C_i at the asymmetric Σ27 GB of fcc Rh, (1 -4 1)/(-11 -4 5), θ = 35.4°, ML-potential energy ranking 2 of 129 (1 = lowest energy), solute loading 1.09 atoms per nm² / PBEsol + Landauer transport (remark: the same calculation in r2SCAN missed its lab check on pure metals' clean boundaries) / specific resistance added to the clean boundary's 0.008 fΩ m² / specific resistance 0.464 fΩ m² / mean electron reflection probability (incident from the (1 -4 1) grain) 52.2 % / mean electron reflection probability (incident from the (-11 -4 5) grain) 51.8 % / Landauer conductance per area 1.122 ×10¹⁵ S/m²
P21/c HfO2 with 6.25% of the cations replaced by Ce, epitaxially strained to the (001) plane of the polar phase at +1% biaxial strain, in its own lowest-energy orientation, single Hf30Ce2O64 SQS / LDA (remark: not checked against measurements) / mean static permittivity (at fixed strain) 18.9 / static permittivity normal to the film (at fixed strain, with its long axis along the film's normal and its twofold axis in the film's plane) 15.7 / mean optical permittivity 5.17 / lowest principal static permittivity (at fixed strain) 15.4 / middle principal static permittivity (at fixed strain) 20.0 / highest principal static permittivity (at fixed strain) 21.2
bare Cu(111) slab, HfI4 adsorbed on a full inhibitor layer of butanethiol (bound by BuSH → C4H9S* + ½ H2; 6.1 per nm²), less one molecule per cell,, slab cell with a surface area of 1.48 nm² / transition-state theory on rev-vdW-DF2//r2SCAN+rVV10 (remark: not checked against measurements; with estimated vibrations) / log10 of the rate constant of molecular desorption in s⁻¹ (150 °C) 12.5
amorphous In-Ga-Zn oxide (In:Ga:Zn = 3:1:2), In atom (neighbours O at 2.05, 2.15, 2.16 and 2.30 Å; H at 1.85 Å; nearest metal In at 3.22 Å; 1.85 Å from the defect) at an O vacancy holding two H (charge 0; as two H on metals; the missing O was bonded to 2 In, 1 Ga and 1 Zn; nearest metals In at 2.1 Å, In at 2.1 Å, Ga at 2.3 Å, Zn at 2.8 Å and Ga at 3.3 Å) / r2SCAN (remark: not checked against measurements; a learned potential made the glass; includes a lasting rearrangement of the glass; with the core hole its sign may differ) / initial-state In 1s binding-energy shift (relative to its element's mean in the defect-free film) 0.30 eV / initial-state In 1s binding-energy shift (relative to the same atom without the defect) 0.24 eV
free-standing Al2O3(001) (θ parent phase, C2/m, thickness of 6 cation layers), 2×1 slab with HF adsorbed on both sides, 3 per 34 Å² on each, indexed to a 11.8 × 2.9 × 5.6 Å cell / r2SCAN+rVV10 (remark: not checked against measurements) / mean bond length of O bound to 4 cations (at the surface) 1.93 Å / mean Bader charge of O bound to 4 cations (at the surface) -1.68 e / mean bond length of OH bound to 2 cations (at the surface) 1.82 Å / mean Bader charge of OH bound to 2 cations (at the surface) -0.86 e / mean Bader charge of H2O bound to no cations (at the surface) 0.06 e
GaEt3 adsorbed on β-Si3N4(0001) with 6.0 F and 6.0 NH per nm², molecular adsorption, coverage 0.67 nm⁻² / RPBE-D3//r2SCAN+rVV10 (remark: not checked against measurements) / adsorption energy (negative if bound) -0.62 eV
aqueous half-reaction [Cu(C4H4O6)(H2O)3] + e⁻ ⇌ [Cu(C4H4O6)(H2O)2]⁻ + H2O, ligand, in any protonation state: L-tartrate / r2SCAN-D4/SMD//B3LYP-D4 with 12 explicit outer waters (remark: the method's mean absolute error on like measurements is 0.30 V) / standard reduction potential vs SHE -0.36 V
Ge-doped polar orthorhombic Hf0.5Zr0.5O2 (Pca2₁) with Ge on 6.25% of cation sites, (001) film, -3% biaxial strain, Hf15Zr15Ge2O64 SQS cell, homogeneous polarization switching via the tetragonal phase / r2SCAN (remark: not checked against measurements) / switching barrier 71.7 meV per formula unit / energy of the reversed state relative to the start, with the dopants left in place 11.8 meV per formula unit / spontaneous polarization (half the charge switched along c) 55.7 μC/cm²
initially bare NiAl(110), after adsorbing 13.0 O per nm², 0.92 nm² cell / r2SCAN+rVV10 (remark: a rebuilt layer, which a real surface needn't reach; r2SCAN+rVV10's magnetism here may be an artefact) / mean Bader charge (added O bonded to 3 Al, with at least one of those over 0.6 Å above it) -1.75 e / mean O-Al bond length (added O bonded to 3 Al, with at least one of those over 0.6 Å above it) 1.805 Å
H2S on clean Ru(0001), coverage 0.99 per nm², reacted: split into S (on Ru) and 2 × H (on Ru), 2 S-H bonds opened / RPBE (remark: the same calculation in r2SCAN+rVV10 missed its lab check; other products may be lower) / reactive adsorption energy from the gas (negative if exothermic) -3.08 eV
an extra Li atom in porous organosilicate glass (SiCOH) with two methyl groups to three Si, mean over cells' lowest sites / r2SCAN+rVV10 on r2SCAN geometries (remark: not checked against measurements; the glass is a bond-switching model) / transition level above valence band (+1/0) 5.42 eV
reaction MoH2(EtCp)* → MoH2* + (EtCp)* on Mo(110) / r2SCAN+rVV10//rev-vdW-DF2 (remark: the same calculation in rev-vdW-DF2 missed its lab check; a much lower path may exist; DFT didn't follow the whole path) / activation barrier from the adsorbed reactant 1.61 eV
gas-phase reaction SnMe3(SH) → SnMe3 + SH / CCSD(T)//PBE0-D3(BJ) (remark: not checked against measurements) / bond dissociation enthalpy at 298 K 323.5 kJ/mol
conversion of HF and SiF(OH)2(CH2SiH3) to SiH3(CH3) and SiF2(OH)2 in an aqueous medium, un-ionized molecules at 1 M in pure water, without explicit solvation / DLPNO-CCSD(T)/CBS//B3LYP-D4 plus ωB97M-V/SMD solvation (remark: checked against only a few measurements; the continuum hydrates HF too weakly) / Gibbs energy of reaction at 25 °C -122.2 kJ/mol
OH-terminated α-cristobalite SiO2(101), 4.9 single SiOH/nm², reaction O-H* + SiH3(NiPr2) → O-SiH3* + HNiPr2 (first ligand exchange), lateral cell area of 1.63 nm² / r2SCAN+rVV10 / Bader charge of the reacting O atom at the transition state -1.59 e / Bader charge of the reacting H atom at the transition state 0.49 e / Bader charge of the reacting Si atom at the transition state 2.88 e / Bader charge of the reacting N atom at the transition state -1.34 e
free-standing HfO2 slab (parent phase: polar orthorhombic Pca21, orientation: (111), cation layers: 5), polarization along c, fluorine substituted for oxygen 2:1 on both surfaces, 1 O replaced per surface per 45 Å² cell / one-shot HSE06 on r2SCAN+rVV10 orbitals and geometries (remark: not checked against measurements) / energy of the crystal that it was cut from relative to the bulk monoclinic (P21/c) phase 71.9 meV per cation / change in ionisation energy from the bare film (from the bulk band edge, mean of both faces) 0.58 eV
amorphous In-Ga-Zn oxide (In:Ga:Zn = 2:1:2) / r2SCAN (remark: a learned potential made the glass) / share of O atoms with coordination number 3 37 % / share of O atoms with coordination number 4 62 % / share of O atoms with coordination number 5 1 %
amorphous indium germanium oxide with In:Ge = 5:1 / r2SCAN (remark: a learned potential made the glass; not checked against measurements) / share of In atoms with coordination number 4 2 % / share of In atoms with coordination number 5 41 % / share of In atoms with coordination number 6 54 % / share of In atoms with coordination number 7 3 %
gaseous WSCl4⁻, doublet, anion of: tetrachlorosulfidotungsten / ωB97X-D3(BJ) / Hirshfeld charge on the W atom 0.35 e / Hirshfeld charge on the S atom -0.23 e / Hirshfeld charge on each Cl atom -0.28 e / Hirshfeld spin population on the W atom 0.84 / Hirshfeld spin population on the S atom -0.06 / Hirshfeld spin population on each Cl atom 0.06
amorphous Ta2O5 with 4.7 OH/nm², bis(ethylcyclopentadienyl)ruthenium adsorbed on a full inhibitor layer of trimethoxy(propyl)silane (bound by Si(nPr)(OMe)3 + H* → SiC5H13O2* + CH4O; 1.6 per nm²), slab cell with a surface area of 1.27 nm² / transition-state theory on optB88-vdW//r2SCAN+rVV10 (remark: not checked against measurements; one patch of a glass that a learned potential made; the slab has a lower form; with estimated vibrations) / Arrhenius activation energy of molecular desorption (250 °C) 1.11 eV / log10 of the rate constant of molecular desorption in s⁻¹ (150 °C) 5.0 / log10 of the rate constant of molecular desorption in s⁻¹ (250 °C) 7.6 / log10 of the rate constant of molecular desorption in s⁻¹ (350 °C) 9.3
the gas-phase silylation TaF5 + SiHCl3 → Ta(SiCl3)F4 + HF / ωB97M-V//ωB97X-D3(BJ) (remark: not checked against measurements; the saddle lies below the separated products) / activation enthalpy at 298 K (from separated reactants, singlet path) 174.9 kJ/mol
an isolated pair of neutral Be and Cu atoms, lowest electronic state found, classical scattering by the repulsive part of the potential, Be striking Cu at rest, by laboratory energy / scalar-relativistic r2SCAN (remark: not checked against measurements) / nuclear stopping cross section (at 114 eV) 41.9 eV Å² / nuclear stopping cross section (at 343 eV) 68.1 eV Å² / nuclear stopping cross section (at 1142 eV) 95.4 eV Å² / nuclear stopping cross section (at 3425 eV) 114 eV Å²
gas-phase complex formed between TaF5 and (CH3)3CNH2 before protolysis releases HF and leaves Ta((CH3)3CNH)F4, spin multiplicity 1 / PW6B95-D3(BJ)//ωB97X-D3(BJ) (remark: not checked against measurements) / enthalpy at 298 K relative to the separated reactants -142.4 kJ/mol
amorphous phase of InGaZnO4 (3 K/ps quench), In atom (with a share of the trapped electrons; neighbours O at 2.09, 2.13, 2.16, 2.23 and 2.38 Å; nearest metal In at 2.88 Å; 2.01 Å from the defect) at an O vacancy (charge 0; the missing O was bonded to 3 In; nearest metals In at 1.9 Å, In at 2.0 Å, In at 2.1 Å, Zn at 2.9 Å and Ga at 3.4 Å) / r2SCAN (remark: a learned potential made the glass) / gain of s electrons in the atom's sphere (relative to the same atom without the defect) 0.04